DFT results

When a neutral S vacancy (site 2 of 3) in a sheet of WSSe (27-atom cell, from the pure elements) is calculated with DFT (PBEsol) (remark: doubtful: it includes the strain energy of another functional's geometry), the formation energy is 3.50 eV. We ran DFT (PBE) on H_{i} (q = 0) in Hf3SSe5 (space group No. 156) (relative to the pure elements, supercell of 36 atoms) (remark: doubtful: it includes the strain energy of another functional's geometry) and found that its formation energy is 0.98 eV.